Simulation summary

With HSE12s, we obtain for a substitutional scandium dopant in molybdenum (sublattice concentration 1/32) (remark: doubtful) a density of states within about 0.4 eV of the Fermi level of 0.433 states/eV per atom. With r²SCAN, we obtain for substitutional platinum on the niobium site (11-fold site) in pentaniobium trisilicide in Fmmm, orthorhombic (sublattice concentration 1/20) a density of states within about 0.4 eV of the Fermi level of 0.401 states/eV per atom. Calculations on Ti$_2$TaMoPt$_4$Al$_8$ in Fmm2, orthorhombic with HSE yield a density of states within about 0.4 eV of the Fermi level of 0.481 states/eV per atom. Calculations on substitutional niobium on the antimony site (site 1 of 2) in Sc$_4$Sb$_3$Se in Cmmm, orthorhombic (sublattice concentration 1/12) with SG4 yield a density of states within about 0.4 eV of the Fermi level of 0.435 states/eV per atom. With HSE, we obtain for AlB2-type TaB2 in P6/mmm a density of states within about 0.4 eV of the Fermi level of 0.271 states/eV per atom. Calculations on the neutral calcium vacancy in calcium magnesium platinum phosphide (Ca$_2$MgPt$_7$P$_3$) in I-4m2, tetragonal (26-atom supercell) with MS-B86bl yield a density of states within about 0.4 eV of the Fermi level of 0.357 states/eV per atom. Calculations on substitutional phosphorus on the arsenic site in Sc$_5$As$_4$S in I4/m, tetragonal (sublattice concentration 1/16) with HSE yield a density of states within about 0.4 eV of the Fermi level of 0.192 states/eV per atom. With r²SCAN, we obtain for the V-Fe-Pt compound VFe$_2$Pt$_3$ in P4/mmm, tetragonal a density of states within about 0.4 eV of the Fermi level of 0.659 states/eV per atom, a spin polarisation near the Fermi level of -15.51 % and a largest spin moment on one atom of 3.171 μB. With HSE, we obtain for substitutional rhodium on the titanium site in Ti-Ni compound Ti$_3$Ni$_4$ in R-3, rhombohedral (sublattice concentration 1/12) a density of states within about 0.4 eV of the Fermi level of 0.480 states/eV per atom. Calculations on a neutral C interstitial in TiCo2NiSi2 in P21/m (24-atom cell) with HSE yield a density of states within about 0.4 eV of the Fermi level of 0.315 states/eV per atom. With HSE, we obtain for the Ba-Ni-Ga compound BaNi$_2$Ga$_2$ in I4/mmm, tetragonal a density of states within about 0.4 eV of the Fermi level of 0.513 states/eV per atom. Calculations on a neutral Au vacancy (next to 6 In and 3 Y) in YAuIn in P31m (27-atom cell) with GGA-PBEsol yield a density of states within about 0.4 eV of the Fermi level of 0.469 states/eV per atom. With MVS, we obtain for the neutral strontium vacancy (next to 4 Ge, 4 Mg and 1 Si) in Sr$_2$Mg$_2$SiGe in P4mm, tetragonal (24-atom supercell) a density of states within about 0.4 eV of the Fermi level of 0.360 states/eV per atom. Calculations on tungsten digermanide in P6$_2$22, hexagonal with GGA-PBEsol yield a density of states within about 0.4 eV of the Fermi level of 0.311 states/eV per atom, a shear modulus (Hill average) of 107.0 GPa, a Young's modulus (Hill average) of 270.7 GPa, an elastic constant C11 of 321.3 GPa, an elastic constant C12 of 90.04 GPa and an elastic constant C13 of 136.8 GPa. With optB88-vdW, we obtain for Sb substituting for Bi (11-fold site) in a sheet of CuBi (1 in 16) (remark: doubtful) a density of states within about 0.4 eV of the Fermi level of 0.340 states/eV per atom. With DFT-LDA, we obtain for neutral interstitial rubidium in rubidium vanadium bromide (Rb$_2$VBr$_6$) in Fm-3m, cubic (36-atom supercell) a density of states within about 0.4 eV of the Fermi level of 0.400 states/eV per atom, a spin polarisation near the Fermi level of 99.37 %, a net spin moment of the cell of 5 μB and a largest spin moment on one atom of 1.268 μB. With WC, we obtain for substitutional strontium on the calcium site in calcium magnesium nickel germanide (CaMgNiGe$_2$) in I-4m2, tetragonal (sublattice concentration 1/5) a density of states within about 0.4 eV of the Fermi level of 0.506 states/eV per atom. Calculations on a neutral gallium-on-yttrium antisite in Y-Ga-Al compound YGa$_5$Al in P4/mmm, tetragonal (28-atom supercell) with r2SCAN+SOC yield a density of states within about 0.4 eV of the Fermi level of 0.365 states/eV per atom. With r2SCAN+SOC, we obtain for a neutral vanadium-on-palladium antisite in titanium vanadium palladium silicide (Ti$_3$VPdSi$_3$) in Pm, monoclinic (32-atom supercell) a density of states within about 0.4 eV of the Fermi level of 0.718 states/eV per atom. Calculations on Hf4NiPtSi6 in Fmm2 with r2SCAN+rVV10 yield a density of states within about 0.4 eV of the Fermi level of 0.270 states/eV per atom. Calculations on neutral oxygen at an interstitial site in In$_6$Ga$_2$N$_5$As$_3$ in P3m1, trigonal (48-atom supercell) with HSE (remark: doubtful: the cells may differ in a second way, such as a distortion that only some of them made, so their differences needn't come from the stated change) yield a density of states within about 0.4 eV of the Fermi level of 0.082 states/eV per atom. Calculations on the W-Pt-Ni compound WPt$_2$Ni$_2$ in C2/m, monoclinic with AM05 yield a density of states within about 0.4 eV of the Fermi level of 0.908 states/eV per atom. Calculations on Cd substituting for Mg in MgPt3 in Cmmm (1 in 8) with OFR2 yield a density of states within about 0.4 eV of the Fermi level of 0.672 states/eV per atom. Calculations on a neutral magnesium-on-indium antisite (next to 4 In and 8 Mg) in Mg-In-Ga compound Mg$_4$In$_3$Ga$_2$ in C2/m, monoclinic (36-atom supercell) with GGA-PBEsol yield a density of states within about 0.4 eV of the Fermi level of 0.374 states/eV per atom. Calculations on substitutional niobium on the lanthanum site in lanthanum bismuth oxide (La$_2$BiO$_2$) in I4/mmm, tetragonal (Nb doping level: 10%) with HSE yield a density of states within about 0.4 eV of the Fermi level of 0.236 states/eV per atom. Calculations on Fe substituting for Ta (site 2 of 2) in 4Hb-TaSe2 in P63/mmc (1 in 12) with DFT-LDA yield a density of states within about 0.4 eV of the Fermi level of 0.442 states/eV per atom. With HSE12, we obtain for TiNbZnSn in Pmmm a density of states within about 0.4 eV of the Fermi level of 0.334 states/eV per atom. Calculations on substitutional tantalum on the zirconium site in Zr-Pd-Al compound Zr$_2$Pd$_9$Al in P4/mmm, tetragonal (sublattice concentration 1/4) with HSE03 yield a density of states within about 0.4 eV of the Fermi level of 0.105 states/eV per atom. With HSE, we obtain for the neutral calcium vacancy in Ca-La-Sn compound Ca$_2$La$_3$Sn$_3$ in P6$_3$/mcm, hexagonal (32-atom supercell) a density of states within about 0.4 eV of the Fermi level of 0.341 states/eV per atom. With HSE, we obtain for Mn$_2$FePtNi$_6$Pd$_2$ in P1, triclinic a density of states within about 0.4 eV of the Fermi level of 0.243 states/eV per atom, a spin polarisation near the Fermi level of -9.99 % and a largest spin moment on one atom of 4.103 μB. Calculations on the neutral palladium vacancy (site 1 of 2) in Mg-Pd-Au compound MgPd$_3$Au$_{12}$ in P4/mmm, tetragonal (32-atom supercell) with GGA-PBEsol yield a density of states within about 0.4 eV of the Fermi level of 0.323 states/eV per atom. Calculations on neutral interstitial tin in tin silicide (SnSi$_5$) in Cmc2$_1$, orthorhombic (36-atom supercell) with r²SCAN yield a density of states within about 0.4 eV of the Fermi level of 0.173 states/eV per atom.